## AB-type thermal ALD of Rh on the Rh(100) substrate with Rh(acac)(cod) (A) and H2 (B), doses: 10 Pa for 2 s then 100 Pa for 10 s, with 5 s purges, acac: acetylacetonate, cod: 1,5-cyclooctadiene
a mean-field microkinetic model on rev-vdW-DF2 (worse than guessing on published processes) results
remark: this model missed its lab check; the model has no sink for the precursor's carbon, so any that stays limits growth; no growth of Rh; that may be false, as this functional puts deposition too far uphill
net Rh gain per ALD cycle at a substrate temperature of 100 °C: 0.0062 atoms/nm²
net Rh gain per ALD cycle at a substrate temperature of 300 °C: 0.082 atoms/nm²
net Rh gain per ALD cycle at a substrate temperature of 400 °C: 0.079 atoms/nm²